Simulation summary

1. uranium rhodium carbide (U2RhC2) (#139), (001)-oriented surface, 12.3 Å film: mBEEF density of states within about 0.2 eV of the Fermi level 1.452 states/eV per atom, spin polarisation near the Fermi level 82.87 %, largest spin moment on one atom 1.653 μB
2. CuSn2 (Fm-3m): HISS (remark: doubtful) density of states within about 0.4 eV of the Fermi level 0.445 states/eV per atom
3. Cr1 O8 Rb1 S2 (#147), P_O (4-fold site), 1 in 24: r2SCAN largest spin moment on one atom 2.563 μB
4. Nb4VC5 (C2/m), S substituting for C (next to 4 Nb and 2 V), 1 in 15: PBEsol substitution energy -0.15 eV
5. Sc2Al3Si2 (C2/m): PBEsol energy of formation -0.57 eV/atom
6. indium gallium aluminum arsenide (In2GaAl3As6) (#157), neutral In_Al, 36-atom cell: HSE12s calculated widest gap near the Fermi level 1.676 eV, calculated gap between filled and empty levels 1.676 eV
7. Bi1 F1 O3 S1 (010) surface (#11), 3.5 Å film: LDA electron affinity 4.36 eV
8. As1 B4 P3 (#121): GLLB-SC hole mass (harmonic mean over directions) 0.268 m_e